Calculated properties

Q: What does r2SCAN give for Sc3FeC4 (Immm)?
A: The enthalpy of formation is -0.57 eV per atom.

Q: What does PET-OMat-S (machine-learned potential) give for BaAu2InBi (I-4m2)?
A: The enthalpy of formation is -0.55 eV per atom.

Q: What does PET-OMat-S (machine-learned potential) give for Cd2Ge2PAs3 (C2)?
A: The enthalpy of formation is -0.08 eV per atom.

Task: estimate the r²SCAN+D3(BJ) result for ZrTeS4 (C2/m).
Answer: enthalpy of formation -0.94 eV per atom

Q: What does PBEsol give for YPdSn (P-62m)?
A: The enthalpy of formation is -1.00 eV per atom.

Q: What does r2SCAN give for Ti2Nb2C3N (R-3m)?
A: The enthalpy of formation is -1.10 eV per atom.

Q: What does r²SCAN+rVV10 give for a sheet of NiPSe3 (C2/m) (1 layer) (remark: not the ground state)?
A: The enthalpy of formation is -0.21 eV per atom.

Q: What does GAM give for Pd2Ag7 (P-31m) (remark: doubtful: it includes the strain energy of another functional's geometry)?
A: The enthalpy of formation is 0.00 eV per atom.

Q: What does SevenNet-0 (machine-learned potential) give for Bi3SbTe2 (C2/c) (remark: doubtful: it relaxed to a cell whose proportions differ from the given one's by over 8%)?
A: The enthalpy of formation is -0.09 eV per atom.

Q: What does r²SCAN+SOC give for In2Ga2PSb3 (R-3m) (remark: doubtful: it includes the strain energy of another functional's geometry)?
A: The enthalpy of formation is -0.01 eV per atom.

Task: estimate the vdW-DF-cx result for AgF2 (I4/mcm).
Answer: enthalpy of formation -1.16 eV per atom
When AgF2 (distorted rutile type) is measured, the formation enthalpy is -365 kJ/mol.

Q: What does HSE06 give for TiNbAu (P4/nmm) (remark: doubtful: it includes the strain energy of another functional's geometry)?
A: The enthalpy of formation is -0.29 eV per atom.

Q: What does r²SCAN+rVV10 give for Co8Al (I4/mmm) (remark: doubtful: it includes the strain energy of another functional's geometry)?
A: The enthalpy of formation is -0.09 eV per atom.

Q: What does HSE06 give for Cr4AgZnTe4Se4 (Imm2) (remark: doubtful: it includes the strain energy of another functional's geometry)?
A: The enthalpy of formation is -0.61 eV per atom.

Task: estimate the vdW-DF-cx result for HfTe4 (P4/mcc) (remark: doubtful: it includes the strain energy of another functional's geometry).
Answer: enthalpy of formation -0.49 eV per atom

Q: What does PET-MAD-S 1.6 (machine-learned potential) give for BaMg5Al2 (Immm)?
A: The enthalpy of formation is -0.11 eV per atom.